cubic SnF3 [Fm-3m, cubic] | DFT-r2SCAN | heat of formation: -2.6 eV per atom
rhombohedral KLuHgTe3 [R3m, rhombohedral] | DFT-r2SCAN | heat of formation: -1.1 eV per atom
cubic Pd2AuHg [Fm-3m, cubic] | DFT-PBE | heat of formation: -0.2 eV per atom
orthorhombic Rb2VRh3As4 [Cmme, orthorhombic] | r2SCAN+rVV10 | heat of formation: -0.7 eV per atom
CsNaPdAs2 [Cmcm] | HSEsol | heat of formation: -0.6 eV per atom
cubic CrMnSb [F-43m, cubic] | r2SCAN+rVV10 | heat of formation: -0.1 eV per atom
orthorhombic Li2AuBi [Cmcm, orthorhombic] | DFT-r2SCAN | heat of formation: -0.5 eV per atom
orthorhombic BaCO3 [Pnma, orthorhombic] | DFT-PBE | heat of formation: -2.3 eV per atom; vs measured: formation enthalpy = -2.5144 eV/atom (witherite, 298 K)
monoclinic Ac3Te2I5 [P21/m, monoclinic] | r2SCAN+D4 | heat of formation: -1.8 eV per atom
monoclinic Ag2SnTe3 [Cc, monoclinic] | DFT-r2SCAN | heat of formation: -0.2 eV per atom
tetragonal Be3ReN4 [I-42m, tetragonal] | DFT-r2SCAN | heat of formation: -0.7 eV per atom
triclinic SiPNCl6 [P-1, triclinic] | r2SCAN+rVV10 | heat of formation: -1.1 eV per atom